Crystal; Space group; Functional; Area-weighted surface energy of the Wulff shape (MLIP-relaxed slabs, no DFT relaxation) [J/m^2]; Fractional contribution of the dominant facet family to the Wulff surface area, using MLFF-relaxed rather than DFT-relaxed slabs [%]; Flatness of the Wulff polyhedron based on surface slabs relaxed only with a machine-learned force field; Elongation of the equilibrium crystal shape from slabs relaxed with a machine-learned potential rather than DFT; Wulff shape sphericity (MLIP-relaxed slabs, no DFT relaxation)
rhombohedral Ca2Ni3O8; R-3m; a learned potential, on slabs that it relaxed and DFT didn't; 1.37; 25; 1.11; 1; 0.96
cubic Ni2GeO4; Fd-3m; a learned potential, on slabs that it relaxed and DFT didn't; 1.97; 39; 1; 1; 0.95
LaTi3Bi4; Fmmm; a learned potential, on slabs that it relaxed and DFT didn't; 0.87; 41; 1.72; 1.03; 0.88
monoclinic Na2Si7As6; C2/m; a learned potential, on slabs that it relaxed and DFT didn't; 0.39; 50; 1.47; 2.6; 0.71
Fe6GaTe2; Cmcm; a learned potential, on slabs that it relaxed and DFT didn't; 0.75; 72; 1.44; 1.62; 0.81
CsNb14P7S14; P-6; a learned potential, on slabs that it relaxed and DFT didn't; 0.34; 80; 8.6; 1; 0.49
hexagonal Cr3B5; P-62m; a learned potential, on slabs that it relaxed and DFT didn't; 2.43; 99; 1.13; 1; 0.88
monoclinic MgSi20As24; C2/m; a learned potential, on slabs that it relaxed and DFT didn't; 0.40; 51; 2.96; 1.76; 0.65
monoclinic K3SrCaY3Mn4O16; P21/m; a learned potential, on slabs that it relaxed and DFT didn't; 0.67; 63; 3; 1.01; 0.72
rhombohedral WB6O12; R-3; a learned potential, on slabs that it relaxed and DFT didn't; 0.24; 99; 1.16; 1; 0.81
monoclinic Tl3YF6; P21/c; a learned potential, on slabs that it relaxed and DFT didn't; 0.22; 26; 1.02; 1.04; 0.94
cubic La4C9; I-43d; a learned potential, on slabs that it relaxed and DFT didn't; 1.14; 41; 1; 1; 0.99